Calculated properties

Formula; Space group; Case; Method; Remark; Change in rigid work of separation per Te atom relative to the pure crystal [eV]; Ideal cleavage strength (rigid separation) [GPa]; Relative shift of the maximum traction from the pure-crystal value [%]
Mo; Im3̄m; (100) cleavage through a layer of substitutional Te on Mo sites, tellurium sheet concentration 2.52/nm², equivalent to 1 in every 4 primitive planar cells, neutral supercell, split at an interlayer distance of 1.58 Å; r2SCAN; "not checked against measurements; r2SCAN probably overstates the clean faces' magnetism"; -3.57; 34.9; -18.5